formula & case & functional & remark & result \\
\hline
non-crystalline Ga-Zn oxide of metal composition Ga:Zn = 5:1 & Ga atom (bonded to 5 O; 3.61 Å from the defect) at an O vacancy holding one H (charge -1; as H on metal; the missing O was bonded to 2 Ga and 2 Zn; nearest metals Zn at 1.6 Å, Ga at 1.8 Å, Ga at 2.1 Å, Zn at 2.2 Å and Ga at 3.2 Å) & HSE06 on r²SCAN geometries & such values missed their lab check; a learned potential made the glass; metals trap two of the electrons & NQCC C_Q for Ga-71 20.7 MHz \\
a-In–Ga–Zn–O with cation ratio In:Ga:Zn = 1:3:2 & Ga atom (bonded to 4 O; to 5 O without the defect; 3.44 Å from the defect) at an O vacancy holding one H (charge -1; as H on metal; the missing O was bonded to 2 Ga and 1 Zn; nearest metals Ga at 1.5 Å, Ga at 1.6 Å, Zn at 2.0 Å, Ga at 3.5 Å and Zn at 3.5 Å) & HSE06 on r²SCAN geometries & such values missed their lab check; a learned potential made the glass; metals trap two of the electrons, and in HSE06 such forms are almost never as stable as charge +1; the sign means little, as η is near 1 & NQCC C_Q for Ga-71 -20.6 MHz \\
non-crystalline In-Ga oxide of metal composition In:Ga = 1:2 & Ga atom (bonded to 4 O; to 5 O without the defect; 3.27 Å from the defect) at interstitial H (charge -1; as H on metal; nearest metals Ga at 1.5 Å, Ga at 2.8 Å, Ga at 3.0 Å, Ga at 3.3 Å and In at 3.4 Å) & LAK on r²SCAN geometries & such values missed their lab check; a learned potential made the glass; usually not the lowest form at this charge & NQCC C_Q for Ga-71 13.9 MHz \\
amorphous Ga-Zn oxide (Ga:Zn = 1:1) & Ga atom (bonded to 5 O; 3.49 Å from the defect) at an O vacancy holding two H (charge +2; as one H on metal and a hydroxyl; the missing O was bonded to 2 Ga and 1 Zn; nearest metals Ga at 1.5 Å, Zn at 2.4 Å, Ga at 2.5 Å, Zn at 3.1 Å and Zn at 3.3 Å) & HSE06 on r²SCAN geometries & such values missed their lab check; a learned potential made the glass & NQCC C_Q for Ga-71 8.2 MHz \\
a-In–Ga–Zn–O with cation ratio In:Ga:Zn = 1:4:1 & Ga atom (bonded to 4 O at 1.85 to 1.90 Å), defect-free, quenched sample 5 & r2SCAN & such values missed their lab check; a learned potential made the glass; the sign means little, as η is near 1 & NQCC C_Q for Ga-71 13.1 MHz; asymmetry parameter η of the electric field gradient tensor 0.94 \\
amorphous Ga2O3 & Ga atom (bonded to 5 O; to 4 O without the defect; 3.78 Å from the defect) at interstitial H (charge -1; as a hydroxyl; nearest metals Ga at 2.5 Å, Ga at 2.5 Å, Ga at 2.8 Å, Ga at 2.9 Å and Ga at 3.1 Å) & LAK on r²SCAN geometries & such values missed their lab check; a learned potential made the glass; metals trap two of the electrons & NQCC C_Q for Ga-71 18.4 MHz \\
non-crystalline Ga-Zn oxide of metal composition Ga:Zn = 1:5 & Ga atom (bonded to 4 O and 1 H; to 5 O without the defect; 1.83 Å from the defect) at an O vacancy holding one H (charge -1; as H on metal; the missing O was bonded to 1 Ga and 3 Zn; nearest metals Zn at 1.6 Å, Zn at 2.2 Å, Zn at 2.2 Å, Ga at 2.3 Å and Zn at 3.3 Å) & LAK on r²SCAN geometries & such values missed their lab check; a learned potential made the glass; it may ionize in a larger cell; metals trap two of the electrons, and in HSE06 such forms are almost never as stable as charge +1 & NQCC C_Q for Ga-71 -15.9 MHz \\
non-crystalline In-Ga oxide of metal composition In:Ga = 1:5 & Ga atom (bonded to 4 O; 3.07 Å from the defect) at an O vacancy (charge +2; the missing O was bonded to 3 Ga; nearest metals Ga at 2.2 Å, Ga at 2.6 Å, Ga at 2.9 Å, Ga at 3.1 Å and Ga at 3.1 Å) & r2SCAN & such values missed their lab check; a learned potential made the glass & NQCC C_Q for Ga-71 -18.0 MHz; asymmetry parameter η of the electric field gradient tensor 0.30 \\
amorphous In-Ga-Zn oxide (In:Ga:Zn = 2:3:1) & Ga atom (bonded to 4 O; 3.80 Å from the defect) at an O vacancy (charge 0; the missing O was bonded to 2 In and 2 Ga; nearest metals In at 1.9 Å, Ga at 1.9 Å, Ga at 2.4 Å, In at 2.4 Å and In at 3.6 Å) & HSE06 on r²SCAN geometries & such values missed their lab check; a learned potential made the glass & NQCC C_Q for Ga-71 -31.5 MHz \\
non-crystalline Ga-Zn oxide of metal composition Ga:Zn = 2:1 & Ga atom (neighbours O at 1.85, 1.86, 1.90 and 1.92 Å; nearest metal Ga at 2.87 Å; 1.82 Å from the defect) at an O vacancy (charge +2; the missing O was bonded to 2 Ga and 1 Zn; nearest metals Ga at 1.8 Å, Zn at 2.3 Å, Ga at 2.4 Å, Ga at 3.1 Å and Ga at 3.1 Å) & r2SCAN & such values missed their lab check; a learned potential made the glass & NQCC C_Q for Ga-71 33.6 MHz; asymmetry parameter η of the electric field gradient tensor 0.13 \\
amorphous In-Ga-Zn oxide (In:Ga:Zn = 3:2:1) & Ga atom (bonded to 4 O; 3.25 Å from the defect) at an O vacancy (charge +2; the missing O was bonded to 1 In, 2 Ga and 1 Zn; nearest metals In at 2.3 Å, Zn at 2.4 Å, Ga at 2.6 Å, Ga at 2.7 Å and Ga at 3.1 Å) & r2SCAN & such values missed their lab check; a learned potential made the glass; the sign means little, as η is near 1 & NQCC C_Q for Ga-71 -18.8 MHz; asymmetry parameter η of the electric field gradient tensor 0.93 \\
a-In–Ga–Zn–O with cation ratio In:Ga:Zn = 1:2:1 & Ga atom (bonded to 4 O at 1.85 to 1.91 Å) (the higher in coupling of 2 such), defect-free, quenched sample 5 & r2SCAN & such values missed their lab check; a learned potential made the glass & NQCC C_Q for Ga-71 21.9 MHz; asymmetry parameter η of the electric field gradient tensor 0.56 \\
a-In–Ga–Zn–O with cation ratio In:Ga:Zn = 1:1:2 & Ga atom (bonded to 4 O; 3.65 Å from the defect) at an O vacancy with one H 3.1 Å away (charge -1; as H on metal; the missing O was bonded to 2 Ga and 1 Zn; the metals nearest to the vacant site are In at 1.8 Å, Zn at 2.1 Å, Ga at 2.7 Å, In at 3.0 Å and Ga at 3.1 Å) & HSE06 on r²SCAN geometries & such values missed their lab check; a learned potential made the glass; it may ionize in a larger cell; metals trap two of the electrons, and in HSE06 such forms are almost never as stable as charge +1 & NQCC C_Q for Ga-71 -34.0 MHz \\
non-crystalline In-Ga oxide of metal composition In:Ga = 2:1 & Ga atom (neighbours O at 1.82, 1.86 and 1.88 Å; H at 1.61 Å; nearest metal Ga at 3.14 Å; 1.61 Å from the defect) at an O vacancy holding one H (charge +1; as H on metal; the missing O was bonded to 2 In and 1 Ga; nearest metals Ga at 1.9 Å, In at 2.3 Å, In at 2.6 Å, In at 3.2 Å and In at 3.4 Å) & LAK on r²SCAN geometries & such values missed their lab check; a learned potential made the glass & NQCC C_Q for Ga-71 -15.0 MHz; asymmetry parameter η of the electric field gradient tensor 0.82 \\
a-In–Ga–Zn–O with cation ratio In:Ga:Zn = 2:1:2 & Ga atom (bonded to 5 O; 2.54 Å from the defect) at interstitial H (charge +1; as a hydroxyl; nearest metals Zn at 2.5 Å, Ga at 2.5 Å, Zn at 2.5 Å, In at 2.7 Å and In at 2.7 Å) & HSE06 on r²SCAN geometries & such values missed their lab check; a learned potential made the glass; includes a lasting rearrangement of the glass & NQCC C_Q for Ga-71 -21.4 MHz \\